DFT (r2SCAN) predicts that La2BiS (P63/mmc) has a V/N of 31.3 Å³/atom.
DFT (r2SCAN) predicts that intermetallic CaCr$_6$Sn (P2$_1$/m, no. 11) has a formation energy from the elements of 0.04 eV/atom.
DFT (r2SCAN) gives MgMn2B4 (Immm) a max. atomic moment of 2.59 Bohr magnetons, a μ$_{0M}$ of 0.00 T, an abs((N_↑ − N_↓)/(N_↑ + N_↓)) at E$_F$ of 0.00 % and a ferromagnetic stabilization energy relative to the lowest competing magnetic order of -18.6 meV per magnetic atom.
r²SCAN+U+rVV10 predicts that Cu$_3$FeGaO$_9$Rh$_3$ (P3m1, no. 156) has a frozen-geometry noncollinear (NCL) energy gain of 0.6 meV per magnetic atom and an E$_{FM}$ − E$_{min}$ (minimum over collinear and non-collinear orders) of 8 meV per magnetic atom.